Simulation summary

compound	space group	functional	largest atomic moment [μB]	magnetisation [T]	lead of parallel spins over the best other order [meV per magnetic atom]
MnH2CPO6	C2/m	r2SCAN+U	4.28	0.00	-3